Calculated properties

When ZrIrSi (Pnma, no. 62) is calculated with r²SCAN, the shear modulus is 120 GPa and the Young's modulus is 304 GPa.

When Al2SiSe (I-42d) is calculated with HSE, the calculated lowest direct bandgap is 1.97 eV and the calculated electronic band gap Eg with SOC included is 1.77 eV.

When MnP3O9 (Cc) is calculated with r2SCAN+U (remark: the magnetic order is undecided), the maximum local magnetic moment is 3.38 μ_B, the magnetization is 0.10 T and the energy of the lowest non-ferromagnetic order relative to the ferromagnetic state is 0.0 meV per magnetic atom.

We ran r²SCAN on Sc3Ga (P63/mmc) and found that its formation energy from the elements is -0.38 eV/atom.